First-principles data

Crystal & Space group & Theory & Result \\
\hline
Al1 As2 Ge1 Li1 Si6 & P3m1 & HSE06 & theoretical least direct gap 0.24 eV \\
Ca2 Li2 Ni4 Sb7 Sc3 Zn3 & I-4m2 & HSE06 & theoretical least direct gap 0.16 eV; density 5.86 g/cm³ \\